Computed values

PBEsol ΔSCF on r2SCAN+rVV10 geometries run on bare NiAl(110), surface Ni atom (bonded to 6 Al and 4 Ni, and to Ti of the adsorbate; 0.2 Å below the adsorbate-free surface's top heavy atom) beside intact adsorbed TiCl4, coverage 1.08 per nm² (remark: its lab check passed, but had no case like this) finished: Ni 2p3/2 binding energy (referenced to the Fermi level, calibrated to one measured line) = 853.41 eV, Ni 2p3/2 core-level shift with respect to the substrate line = 0.53 eV
RPBE ΔSCF on r2SCAN+rVV10 geometries run on bare NiSi(010), in the setting Pnma, whose b is the shortest axis, Ni atom (in C3NiO3; bonded to 3 C, and to Si and 2 Ni of the surface) of reacted Ni(CO)4 (split into C3NiO3 (on Ni and Si) and CO (on Ni)), coverage 0.89 per nm² (remark: its lab check passed, but had no case like this; the thin slab distorts; the surface is metastable, as it has a lower form; its calibration, in a metal, may not carry over; other products may be lower; less sure for a transition metal in a compound) finished: Ni 2p3/2 binding energy (referenced to the Fermi level, calibrated to one measured line) = 854.15 eV